We ran BEEF-vdW on Pd2Al (P63/mmc) and found that its volume is 15 Å³ per atom.
We ran GGA-PBEsol on CeSi2 (I41/amd) and found that its lowest optical phonon at the zone centre (negative if imaginary) is 115.0 cm⁻¹.
When SnSbSe (Pnna) is calculated with r²SCAN+rVV10, the volume is 34 Å³ per atom.
When Ca2MgHgAs4 (I-4m2) is calculated with PET-MAD-S 1.6 (machine-learned potential) (remark: without LO-TO splitting), the highest zone-center phonon frequency is 268 cm⁻¹.